Relaxed structures from a DFT study of interstitial H near the interface of Al2O3 on Al0.25Ga0.75N(0001)

They can include metastable forms and reference structures, such as a clean host or a free molecule. Learned potentials proposed many of the starting structures, and made any amorphous part.

A periodic cell (Al71Ga56H5N75O79, charge +1), relaxed in r2SCAN:
286
Lattice="11.4785 0 0 -0.4415 11.47 0 -0.3357 -0.4538 23.5157" pbc="T T T"
N 3.486 0.893 0.012
N 5.564 3.184 0.03
N 8.718 2.413 0.146
N 2.523 4.007 0.112
N 10.946 4.816 0.084
N 7.836 5.513 0.05
N 0.794 10.101 0.059
N 0.357 1.684 0.174
N 4.705 6.297 0.195
N 6.913 8.604 0.183
N 6.53 0.174 0.316
N 1.73 7.094 0.265
N 10.033 7.855 0.323
N 3.941 9.338 0.25
N 9.104 10.932 0.332
Ga 7.329 3.741 0.642
Al 5.166 1.466 0.715
Ga 2.179 2.187 0.707
Ga 10.491 3.025 0.692
Ga 2.557 10.631 0.748
Ga 4.313 4.473 0.752
Ga 1.215 5.267 0.779
Ga 9.565 6.008 0.786
Ga 6.53 6.774 0.766
Al 3.481 7.581 0.83
Ga 0.349 8.362 0.838
Al 5.657 9.844 0.85
Ga 10.949 11.347 0.795
Al 8.275 0.732 0.866
Ga 8.658 9.099 0.891
N 7.367 3.764 2.646
N 5.163 1.397 2.671
N 2.146 2.174 2.691
N 10.541 2.998 2.65
N 4.306 4.496 2.719
N 1.241 5.318 2.738
N 9.604 6.021 2.749
N 6.511 6.812 2.728
N 3.392 7.566 2.721
N 5.652 9.904 2.744
N 2.538 10.675 2.716
N 8.234 0.722 2.767
N 0.386 8.316 2.785
N 8.713 9.104 2.816
N 10.931 11.383 2.75
Ga 8.744 2.558 3.195
Al 6.493 0.194 3.322
Al 3.432 0.936 3.325
Ga 0.36 1.711 3.331
Ga 5.626 3.199 3.297
Ga 2.539 3.983 3.326
Ga 7.822 5.523 3.337
Ga 4.742 6.288 3.338
Ga 3.853 9.368 3.325
Ga 10.959 4.769 3.352
Al 1.678 7.055 3.359
Ga 10.064 7.812 3.36
Ga 6.939 8.586 3.392
Ga 0.794 10.123 3.387
Ga 9.146 10.906 3.368
N 6.467 0.136 5.241
N 3.394 0.89 5.249
H 8.909 1.665 5.218
N 8.874 2.681 5.187
N 0.3 1.724 5.301
N 5.642 3.195 5.265
N 2.54 3.974 5.285
N 10.959 4.743 5.32
N 7.809 5.538 5.3
N 4.789 6.307 5.301
N 1.662 7.043 5.26
N 10.039 7.823 5.318
N 3.799 9.371 5.284
N 0.8 10.133 5.34
N 9.151 10.815 5.348
N 6.977 8.554 5.354
Ga 5.147 1.428 5.911
Ga 2.096 2.191 5.937
Ga 7.379 3.748 5.912
Ga 4.313 4.5 5.88
Ga 1.241 5.272 5.945
Ga 9.609 6.018 5.911
Al 6.522 6.791 5.903
Ga 3.415 7.564 5.911
Ga 0.344 8.325 5.932
Al 8.741 9.022 5.926
Ga 5.56 9.794 5.914
Al 2.528 10.629 5.922
Ga 11.383 -0.074 5.972
Al 10.588 3.027 5.95
Ga 8.112 0.232 6.125
N 10.495 2.9 7.844
N 4.269 4.484 7.822
N 6.532 6.794 7.79
N 8.747 9.088 7.821
N 2.56 10.6 7.823
N -0.067 -0.056 7.924
N 8.264 0.667 7.934
N 5.15 1.435 7.856
N 2.049 2.222 7.915
N 7.438 3.679 7.851
N 1.251 5.221 7.92
N 9.614 6.002 7.854
N 3.428 7.614 7.862
N 0.342 8.309 7.881
N 5.575 9.863 7.862
Ga 5.621 3.228 8.443
Ga 4.754 6.289 8.413
Ga 6.956 8.6 8.45
Ga 3.378 0.915 8.518
Al 0.328 1.685 8.55
Al 8.749 2.442 8.458
Al 2.57 3.964 8.478
Ga 10.908 4.721 8.512
Ga 7.839 5.513 8.467
Ga 1.675 7.047 8.511
Ga 10.058 7.777 8.513
Al 3.841 9.364 8.48
Ga 0.806 10.084 8.543
Ga 9.22 10.847 8.549
Ga 6.445 0.175 8.561
N 8.774 2.45 10.337
N 4.764 6.271 10.329
N 5.601 3.261 10.373
N 2.651 3.973 10.386
N 7.81 5.523 10.412
N 6.933 8.688 10.377
N 3.849 9.406 10.371
N 6.446 0.195 10.493
N 3.358 0.884 10.484
N 0.297 1.675 10.492
N 10.873 4.687 10.476
N 1.689 7.024 10.479
N 10.057 7.749 10.454
N 0.845 10.038 10.504
N 9.211 10.87 10.47
Ga 7.403 3.703 10.92
Ga 1.235 5.194 10.893
Ga 5.108 1.513 11.05
Al 4.381 4.556 10.987
Ga 6.499 6.85 10.967
Ga 3.49 7.587 10.982
Ga 8.741 9.089 11.019
Al 5.588 9.889 11.008
Ga 8.275 0.676 11.08
Ga 2.077 2.227 11.076
Al 10.454 2.922 11.051
Al 2.547 10.592 11.122
Ga -0.059 -0.189 11.203
Ga 9.537 5.999 11.182
Ga 0.335 8.249 11.153
H 8.31 0.681 12.611
O 7.336 3.353 12.748
O 4.749 4.763 12.741
O 1.167 4.992 12.719
O 6.599 7.333 12.728
O 5.335 9.892 12.741
O 3.873 7.465 12.78
O 9.066 8.948 12.832
O 4.723 2.03 12.854
O 10.4 2.974 12.87
O 2.59 10.779 12.913
O 1.861 2.427 12.989
O 9.003 6.096 13.007
O 0.233 7.871 13.047
O -0.246 10.722 12.995
Al 5.689 3.389 13.629
Al 8.155 7.632 13.569
Al 0.504 3.574 13.677
Al 5.32 8.278 13.708
Al 8.757 2.844 13.756
Al 3.988 6.018 13.808
Al 0.839 6.372 13.788
Al 4.165 10.725 13.841
Al 3.306 2.177 13.996
Al 10.573 9.182 13.963
Al 1.139 11.156 14.195
O 8.685 1.273 14.623
O -0.36 5.333 14.589
O 2.406 6.168 14.657
O 5.542 0.399 14.816
O 4.138 3.56 14.837
Al 9.338 5.693 14.801
O 6.964 8.553 14.758
O 5.103 6.762 14.921
O 4.239 9.296 14.872
O 3.092 0.695 14.998
O 9.611 7.592 14.984
O 0.434 0.799 15.065
O 6.684 2.913 15.084
O 9.029 3.943 15.059
O 0.746 9.645 15.12
O 9.47 10.188 15.123
Al 10.162 0.441 15.267
Al 7.041 1.084 15.439
O 0.869 3.351 15.406
O 7.528 5.849 15.514
Al 7.995 9.543 15.851
Al 6.51 7.226 16.017
Al 7.496 4.138 16.182
Al -0.11 4.742 16.333
Al 4.509 0.76 16.356
Al 2.354 6.36 16.425
O 7.262 11.012 16.417
Al 0.551 1.93 16.555
Al 4.344 3.877 16.583
Al 4.029 9.034 16.564
O 2.514 8.107 16.741
O 10.305 1.285 16.785
O 9.749 5.688 16.813
Al 0.989 9.118 16.775
O 0.733 6.155 16.868
Al 9.653 7.472 16.907
O 6.146 1.348 17.038
O 7.988 8.163 16.98
O 3.81 2.278 17.121
O 5.926 4.436 17.221
O 5.31 7.948 17.224
O 3.263 5.124 17.294
O 10.805 8.785 17.297
O 3.949 10.668 17.298
O -0.21 3.416 17.552
O 8.48 3.708 17.67
Al 7.154 0.3 17.938
O 1.511 1.335 17.996
Al 9.603 2.391 17.954
O 1.565 9.817 18.362
Al 9.074 5.253 18.555
O 8.477 1.117 18.658
Al 3.256 2.239 18.8
O 9.723 7.115 18.857
Al 5.063 7.588 18.945
Al 5.883 4.554 19.043
Al 10.272 9.221 18.967
Al 1.516 -0.076 19.1
O 5.894 10.715 19.093
O 2.1 3.599 19.21
Al 2.916 5.23 19.24
O 8.675 10.026 19.209
Al 4.079 10.578 19.214
O -0.638 10.933 19.177
Al 0.275 3.362 19.333
O 4.641 5.925 19.31
O 3.738 8.738 19.266
O 1.677 6.572 19.353
O 3.394 0.534 19.47
O 10.549 2.067 19.483
O 4.783 3.195 19.519
O 10.634 4.843 19.511
Al 1.939 8.375 19.521
Al 9.84 0.397 19.562
O 7.518 5.137 19.567
Al -0.186 6.585 19.688
Al 7.101 9.612 19.721
O 6.49 8.018 19.806
O 0.11 8.442 19.95
O 1.573 -0.335 21.019
O 6.697 1.987 21.22
O 0.537 3.522 21.215
O 3.029 5.047 21.171
O 3.978 10.538 21.192
O 9.285 0.533 21.292
O 2.038 8.594 21.345
O 3.395 2.21 21.424
Al 5.211 2.854 21.393
O 5.783 4.678 21.415
Al 3.176 0.384 21.539
O 8.916 3.772 21.462
Al 7.578 5.058 21.494
O 10.814 6.305 21.453
O 7.222 9.685 21.496
O 8.011 6.853 21.599
O 4.814 7.564 21.597
O 10.011 9.208 21.623
Al 0.462 9.525 21.619
Al 2.228 3.559 21.741
Al 10.58 4.478 21.672
Al 6.615 7.999 21.746
Al 8.32 2.042 21.753
Al 4.459 5.816 21.836
Al 3.662 8.928 21.895
Al 9.62 7.47 22.007
Al 8.735 10.402 22.023
H 0.031 1.189 22.668
H 6.224 -0.299 22.805
H 1.358 6.666 22.759

A periodic cell (Al71Ga56H5N75O79, charge -1), relaxed in r2SCAN:
286
Lattice="11.4785 0 0 -0.4415 11.47 0 -0.3357 -0.4538 23.5157" pbc="T T T"
N 3.493 0.892 0.006
N 7.841 5.524 0.026
N 8.722 2.416 0.128
N 2.522 4.008 0.111
N 10.952 4.824 0.074
N 0.797 10.102 0.056
N 0.369 1.677 0.152
N 4.707 6.301 0.188
N 6.916 8.609 0.17
N 3.946 9.341 0.248
N 6.538 0.179 0.306
N 1.734 7.098 0.266
N 10.037 7.86 0.316
N 9.107 10.936 0.325
Ga 7.329 3.751 0.632
Al 5.174 1.469 0.72
Ga 2.181 2.186 0.719
Ga 10.505 3.023 0.679
Ga 4.314 4.476 0.757
Ga 1.217 5.271 0.794
Ga 9.568 6.011 0.797
Ga 6.535 6.78 0.773
Al 3.485 7.585 0.841
Ga 2.561 10.634 0.763
Ga 10.949 11.35 0.809
Al 8.282 0.739 0.882
Ga 0.35 8.365 0.853
Ga 8.66 9.105 0.902
Al 5.664 9.852 0.857
N 10.571 3.002 2.607
N 7.35 3.786 2.594
N 5.173 1.404 2.663
N 2.159 2.176 2.69
N 4.307 4.504 2.712
N 1.245 5.326 2.74
N 9.608 6.025 2.747
N 6.512 6.822 2.72
N 3.397 7.575 2.723
N 5.661 9.91 2.736
N 2.546 10.681 2.72
N 10.935 11.383 2.747
N 8.244 0.738 2.767
N 0.388 8.322 2.79
N 8.712 9.108 2.811
Ga 8.754 2.591 3.19
Al 3.447 0.942 3.34
Ga 0.359 1.713 3.332
Ga 5.637 3.206 3.299
Ga 2.542 3.989 3.335
Ga 4.748 6.296 3.348
Al 6.508 0.198 3.365
Ga 10.956 4.762 3.375
Ga 7.823 5.526 3.355
Al 1.682 7.063 3.371
Ga 10.059 7.821 3.382
Ga 6.942 8.596 3.413
Ga 3.869 9.379 3.351
Ga 0.797 10.132 3.406
Ga 9.144 10.912 3.429
N 8.93 3.11 5.005
N 6.458 0.107 5.248
N 3.406 0.904 5.257
N 0.296 1.734 5.292
N 5.657 3.215 5.259
N 2.555 3.98 5.289
N 11.027 4.787 5.335
N 7.783 5.653 5.302
N 4.783 6.317 5.308
N 1.676 7.065 5.266
N 10.044 7.815 5.329
N 3.808 9.375 5.299
N 0.816 10.144 5.35
H 8.705 2.122 5.413
N 6.967 8.575 5.365
N 9.19 10.728 5.356
Ga 5.204 1.417 5.907
Ga 2.093 2.191 5.931
Al 10.564 3.053 5.912
Ga 7.396 3.839 5.886
Ga 4.327 4.499 5.881
Ga 9.615 6.014 5.902
Al 6.502 6.842 5.92
Ga 3.42 7.584 5.919
Ga 0.341 8.337 5.934
Al 8.734 9.029 5.943
Ga 5.592 9.845 5.931
Al 2.542 10.637 5.927
Ga 11.345 -0.076 5.964
Ga 1.273 5.294 5.955
Ga 8.257 0.552 6.078
N 10.488 2.89 7.824
N 7.436 3.678 7.838
N 4.27 4.475 7.828
N 6.521 6.792 7.809
N 8.75 9.043 7.845
N 2.56 10.592 7.834
N -0.074 -0.071 7.932
N 5.155 1.42 7.867
N 2.045 2.215 7.917
N 1.258 5.216 7.936
N 9.615 5.983 7.856
N 3.421 7.603 7.878
N 0.342 8.302 7.891
N 5.556 9.833 7.887
N 8.245 0.562 8.079
Al 8.728 2.373 8.399
Ga 5.632 3.211 8.429
Ga 4.75 6.28 8.416
Ga 3.384 0.911 8.508
Al 0.314 1.674 8.527
Al 2.571 3.953 8.475
Ga 10.902 4.694 8.495
Ga 7.837 5.499 8.459
Ga 1.671 7.04 8.514
Ga 10.056 7.755 8.51
Ga 6.953 8.598 8.458
Al 3.836 9.352 8.487
Ga 0.799 10.084 8.538
Ga 6.454 0.137 8.568
Ga 9.201 10.813 8.557
N 8.773 2.455 10.312
N 4.76 6.262 10.338
N 5.599 3.25 10.374
N 2.651 3.963 10.39
N 7.808 5.515 10.415
N 6.933 8.675 10.397
N 3.844 9.392 10.39
N 6.424 0.181 10.533
N 3.352 0.876 10.488
N 0.293 1.666 10.487
N 10.874 4.676 10.474
N 1.686 7.012 10.493
N 10.06 7.731 10.465
N 0.85 10.027 10.513
N 9.229 10.844 10.501
Ga 7.406 3.687 10.9
Ga 1.23 5.181 10.883
Ga 8.278 0.671 11.031
Ga 5.104 1.501 11.049
Al 10.445 2.911 11.027
Al 4.381 4.543 10.978
Ga 6.499 6.838 10.962
Ga 3.486 7.573 10.986
Ga 8.744 9.075 11.021
Al 5.586 9.877 11.013
Ga 2.07 2.215 11.057
Ga 0.334 8.241 11.148
Al 2.548 10.586 11.122
Ga -0.057 -0.2 11.2
Ga 9.536 5.981 11.171
H 8.344 0.754 12.571
O 7.332 3.353 12.747
O 4.741 4.75 12.74
O 1.161 4.978 12.72
O 6.592 7.295 12.739
O 3.862 7.441 12.793
O 9.06 8.932 12.845
O 5.344 9.851 12.752
O 4.716 2.027 12.867
O 10.401 2.96 12.863
O 2.599 10.777 12.927
O 1.857 2.412 12.987
O 9.004 6.082 13.013
O -0.239 10.707 13.006
O 0.231 7.866 13.06
Al 5.687 3.385 13.616
Al 8.15 7.612 13.564
Al 8.759 2.823 13.729
Al 0.505 3.549 13.661
Al 5.313 8.241 13.707
Al 3.975 5.989 13.815
Al 0.83 6.359 13.781
Al 4.179 10.689 13.83
Al 3.301 2.179 13.995
Al 10.57 9.176 13.951
Al 1.139 11.156 14.196
O 8.671 1.265 14.632
O -0.368 5.334 14.598
O 2.39 6.157 14.664
O 5.524 0.377 14.815
O 4.118 3.573 14.841
Al 9.33 5.677 14.796
O 6.956 8.529 14.763
O 5.092 6.733 14.933
O 4.235 9.271 14.877
O 3.067 0.718 15.022
O 9.014 3.923 15.045
O 9.601 7.578 14.995
O 0.42 0.796 15.055
O 6.655 2.901 15.088
O 0.759 9.652 15.134
O 9.468 10.175 15.127
Al 10.152 0.43 15.261
Al 7.024 1.073 15.43
O 0.859 3.343 15.398
O 7.521 5.831 15.522
Al 7.991 9.523 15.845
Al 6.503 7.208 16.019
Al 7.488 4.119 16.177
Al -0.116 4.728 16.328
Al 4.488 0.753 16.352
Al 2.343 6.348 16.43
O 7.249 10.991 16.407
Al 0.547 1.917 16.546
Al 4.345 3.873 16.584
Al 4.022 9.02 16.568
O 2.505 8.094 16.748
O 10.301 1.266 16.783
O 9.742 5.674 16.813
Al 0.989 9.118 16.78
O 0.73 6.128 16.892
Al 9.649 7.461 16.904
O 6.136 1.329 17.033
O 7.983 8.149 16.984
O 3.813 2.277 17.133
O 5.925 4.425 17.232
O 5.306 7.937 17.225
O 3.265 5.121 17.296
O 10.806 8.774 17.296
O 3.941 10.657 17.294
O -0.219 3.399 17.543
O 8.477 3.693 17.664
Al 7.151 0.284 17.927
Al 9.602 2.379 17.945
O 1.5 1.321 17.985
O 1.565 9.813 18.364
Al 9.073 5.242 18.548
O 8.474 1.104 18.644
Al 3.272 2.243 18.817
O 9.723 7.114 18.85
Al 5.061 7.583 18.948
Al 10.27 9.207 18.968
Al 1.514 -0.078 19.098
Al 5.884 4.551 19.058
O 5.89 10.705 19.086
O 2.096 3.595 19.193
Al 2.918 5.222 19.24
O 8.672 10.019 19.184
Al 4.074 10.573 19.213
O -0.64 10.922 19.176
Al 0.272 3.358 19.325
O 4.64 5.922 19.304
O 3.735 8.734 19.254
O 1.684 6.566 19.357
O 3.393 0.53 19.458
O 10.546 2.059 19.475
O 4.78 3.195 19.524
O 10.639 4.841 19.489
Al 1.939 8.37 19.524
Al 9.836 0.387 19.553
O 7.524 5.137 19.559
Al -0.185 6.578 19.678
Al 7.102 9.606 19.715
O 6.491 8.014 19.799
O 0.113 8.431 19.943
O 1.574 -0.336 21.013
O 6.702 1.997 21.195
O 0.538 3.526 21.202
O 3.034 5.037 21.165
O 3.973 10.534 21.182
O 9.278 0.528 21.275
O 2.041 8.597 21.34
O 3.381 2.205 21.404
Al 5.213 2.854 21.416
O 8.923 3.774 21.446
O 5.787 4.686 21.395
O 10.811 6.302 21.438
Al 7.586 5.065 21.501
O 7.227 9.686 21.483
Al 3.173 0.381 21.55
O 8.018 6.862 21.581
O 4.812 7.565 21.582
O 10.013 9.211 21.606
Al 0.465 9.527 21.628
Al 8.321 2.043 21.75
Al 10.584 4.479 21.683
Al 2.225 3.557 21.751
Al 4.46 5.817 21.84
Al 6.618 8.002 21.751
Al 3.662 8.929 21.905
Al 9.625 7.472 22.008
Al 8.736 10.404 22.027
H 0.056 1.167 22.648
H 6.237 -0.293 22.797
H 1.361 6.671 22.761
N 5.223 2.733 23.511

A periodic cell (Al71Ga56H5N75O79, net moment 1 μB), relaxed in r2SCAN:
286
Lattice="11.4785 0 0 -0.4415 11.47 0 -0.3357 -0.4538 23.5157" pbc="T T T"
N 3.491 0.886 0.004
N 5.577 3.179 0.027
N 8.72 2.399 0.147
N 2.528 4.002 0.112
N 10.948 4.796 0.112
N 7.843 5.495 0.065
N 0.803 10.092 0.06
N 0.347 1.681 0.182
N 4.712 6.296 0.194
N 6.921 8.593 0.182
N 6.541 0.159 0.3
N 1.735 7.081 0.276
N 10.041 7.843 0.326
N 3.948 9.331 0.253
N 9.114 10.921 0.327
Al 5.179 1.454 0.706
Ga 2.174 2.178 0.699
Ga 10.472 3.007 0.745
Ga 7.346 3.719 0.684
Ga 4.322 4.468 0.75
Ga 1.22 5.254 0.802
Ga 9.57 6 0.809
Ga 6.539 6.764 0.777
Al 3.486 7.575 0.842
Ga 2.566 10.628 0.76
Ga 10.955 11.339 0.802
Al 8.283 0.719 0.876
Ga 0.355 8.354 0.85
Ga 8.667 9.092 0.898
Al 5.666 9.836 0.857
N 5.19 1.373 2.64
N 2.122 2.162 2.667
N 10.506 2.97 2.7
N 7.39 3.724 2.686
N 4.317 4.512 2.704
N 6.523 6.799 2.733
N 3.394 7.565 2.73
N 5.661 9.888 2.744
N 2.552 10.679 2.723
N 10.944 11.367 2.746
N 8.242 0.68 2.756
N 1.238 5.302 2.756
N 9.61 6.012 2.763
N 0.393 8.307 2.792
N 8.723 9.089 2.815
Al 6.506 0.178 3.334
Al 3.446 0.954 3.332
Ga 0.352 1.695 3.347
Ga 5.627 3.189 3.312
Ga 2.549 3.969 3.333
Ga 4.751 6.291 3.347
Ga 3.866 9.37 3.345
Ga 8.728 2.474 3.351
Ga 10.948 4.745 3.377
Ga 7.828 5.5 3.355
Al 1.681 7.044 3.373
Ga 10.068 7.806 3.379
Ga 6.951 8.577 3.404
Ga 0.81 10.118 3.394
Ga 9.162 10.889 3.39
H 3.877 2.655 4.158
N 6.521 0.176 5.238
N 3.4 0.875 5.276
N 0.312 1.72 5.309
N 8.787 2.473 5.312
N 5.663 3.216 5.296
N 2.532 3.985 5.309
N 10.925 4.704 5.34
N 7.812 5.545 5.311
N 4.796 6.313 5.307
N 1.663 7.036 5.273
N 10.034 7.837 5.332
N 3.84 9.381 5.299
N 0.823 10.122 5.342
N 9.172 10.836 5.344
N 6.989 8.56 5.356
Ga 8.286 0.678 5.924
Ga 5.181 1.423 5.912
Al 10.507 2.956 5.946
Ga 7.43 3.735 5.923
Ga 4.321 4.508 5.895
Ga 9.606 6.026 5.919
Al 6.531 6.804 5.908
Ga 3.429 7.577 5.914
Ga 0.345 8.325 5.935
Al 8.735 9.084 5.929
Ga 5.633 9.865 5.913
Al 2.548 10.613 5.932
Ga 11.389 -0.084 5.959
Ga 2.092 2.188 5.952
Ga 1.214 5.261 5.954
N 4.273 4.494 7.835
N 6.537 6.805 7.797
N 8.756 9.096 7.826
N 2.569 10.6 7.831
N -0.055 -0.053 7.919
N 8.288 0.704 7.884
N 5.164 1.442 7.86
N 2.06 2.225 7.928
N 10.502 2.902 7.859
N 7.447 3.698 7.876
N 1.252 5.225 7.931
N 9.621 6.01 7.862
N 3.435 7.62 7.868
N 0.35 8.313 7.886
N 5.587 9.873 7.863
Ga 5.634 3.234 8.44
Ga 4.762 6.298 8.415
Ga 6.966 8.616 8.44
Ga 6.507 0.189 8.505
Ga 3.398 0.917 8.512
Al 0.333 1.686 8.545
Al 8.754 2.445 8.466
Al 2.575 3.968 8.48
Ga 10.908 4.717 8.507
Ga 7.844 5.523 8.47
Ga 1.682 7.052 8.508
Ga 10.06 7.791 8.507
Al 3.86 9.374 8.474
Ga 0.809 10.092 8.539
Ga 9.197 10.882 8.5
N 4.772 6.278 10.335
N 8.782 2.462 10.351
N 5.609 3.269 10.378
N 2.658 3.979 10.391
N 7.816 5.534 10.419
N 6.942 8.695 10.375
N 3.86 9.412 10.371
N 9.218 10.881 10.447
N 6.465 0.202 10.467
N 3.372 0.888 10.483
N 0.307 1.68 10.495
N 10.879 4.694 10.48
N 1.697 7.029 10.483
N 10.066 7.757 10.454
N 0.854 10.044 10.504
Ga 7.411 3.712 10.918
Ga 1.239 5.199 10.89
Ga 5.128 1.513 11.031
Al 10.463 2.928 11.048
Al 4.388 4.561 10.986
Ga 6.507 6.862 10.96
Ga 3.499 7.596 10.977
Ga 8.751 9.105 11.001
Al 5.6 9.904 10.992
Ga 8.284 0.68 11.068
Ga 2.089 2.228 11.066
Ga 0.343 8.255 11.146
Al 2.557 10.597 11.114
Ga -0.057 -0.185 11.186
Ga 9.545 6.007 11.175
H 8.315 0.681 12.602
O 4.749 4.764 12.746
O 1.171 4.991 12.721
O 6.605 7.337 12.727
O 5.346 9.9 12.732
O 7.345 3.364 12.753
O 3.878 7.474 12.78
O 9.073 8.957 12.824
O 4.74 2.025 12.851
O 10.414 2.974 12.874
O 2.598 10.784 12.911
O 1.876 2.424 12.988
O 9.011 6.104 13.008
O 0.239 7.876 13.048
O -0.241 10.726 12.991
Al 5.698 3.389 13.626
Al 8.164 7.642 13.557
Al 8.769 2.849 13.75
Al 0.521 3.564 13.67
Al 5.328 8.285 13.698
Al 3.994 6.026 13.803
Al 0.843 6.373 13.784
Al 4.177 10.729 13.832
Al 10.579 9.191 13.949
Al 3.324 2.172 13.988
Al 1.147 11.159 14.187
O 8.693 1.279 14.624
O -0.357 5.349 14.596
O 2.411 6.17 14.655
O 5.55 0.399 14.817
O 4.147 3.55 14.84
Al 9.341 5.7 14.796
O 6.971 8.557 14.756
O 5.108 6.767 14.92
O 4.249 9.3 14.867
O 3.1 0.697 15
O 9.608 7.598 14.986
O 0.443 0.804 15.057
O 6.688 2.913 15.088
O 9.034 3.948 15.056
O 0.757 9.652 15.121
O 9.48 10.191 15.119
Al 10.172 0.445 15.259
Al 7.048 1.086 15.438
O 0.871 3.355 15.403
O 7.53 5.848 15.522
Al 8.007 9.543 15.846
Al 6.516 7.23 16.012
Al 7.503 4.137 16.182
Al -0.108 4.741 16.331
Al 4.514 0.758 16.355
Al 2.359 6.355 16.424
O 7.27 11.011 16.413
Al 0.56 1.929 16.552
Al 4.354 3.87 16.584
Al 4.035 9.031 16.558
O 2.519 8.104 16.734
O 10.314 1.28 16.782
O 9.752 5.691 16.817
Al 0.996 9.119 16.773
O 0.743 6.146 16.878
Al 9.655 7.474 16.906
O 6.153 1.343 17.04
O 7.993 8.167 16.981
O 3.819 2.275 17.129
O 5.934 4.428 17.227
O 5.316 7.947 17.221
O 3.272 5.12 17.292
O 10.813 8.782 17.297
O 3.955 10.664 17.296
O -0.204 3.41 17.549
O 8.491 3.703 17.667
Al 7.163 0.293 17.936
O 1.516 1.324 17.99
Al 9.613 2.385 17.951
O 1.573 9.811 18.362
Al 9.081 5.25 18.556
O 8.487 1.111 18.653
Al 3.27 2.238 18.81
O 9.728 7.122 18.863
Al 5.07 7.583 18.943
Al 10.277 9.207 18.973
Al 1.521 -0.082 19.099
Al 5.892 4.549 19.051
O 5.901 10.707 19.09
O 2.105 3.594 19.208
Al 2.925 5.224 19.24
O 8.681 10.021 19.203
Al 4.085 10.572 19.214
O -0.632 10.923 19.178
Al 0.277 3.366 19.334
O 4.649 5.921 19.306
O 3.744 8.732 19.259
O 1.687 6.565 19.356
O 3.401 0.529 19.468
O 10.559 2.062 19.481
O 4.789 3.193 19.524
O 10.644 4.846 19.493
Al 1.947 8.369 19.524
Al 9.847 0.391 19.562
O 7.53 5.128 19.571
Al -0.18 6.577 19.692
Al 7.108 9.602 19.719
O 6.5 8.008 19.802
O 0.121 8.432 19.951
O 1.581 -0.344 21.015
O 6.71 1.991 21.21
O 0.542 3.526 21.215
O 3.039 5.042 21.169
O 3.983 10.531 21.188
O 9.291 0.525 21.289
O 2.048 8.588 21.345
O 3.4 2.206 21.42
Al 5.223 2.851 21.411
O 5.791 4.678 21.415
Al 3.18 0.377 21.542
O 8.929 3.765 21.468
Al 7.587 5.046 21.509
O 10.818 6.288 21.457
O 7.231 9.675 21.492
O 8.017 6.841 21.603
O 4.821 7.562 21.591
O 10.017 9.195 21.617
Al 0.472 9.517 21.625
Al 2.234 3.557 21.746
Al 10.588 4.464 21.711
Al 8.327 2.035 21.764
Al 4.465 5.815 21.842
Al 6.623 7.991 21.752
Al 3.669 8.924 21.904
Al 9.627 7.458 22.014
Al 8.743 10.393 22.024
H -0.006 1.201 22.675
H 6.242 -0.322 22.791
H 1.363 6.649 22.771
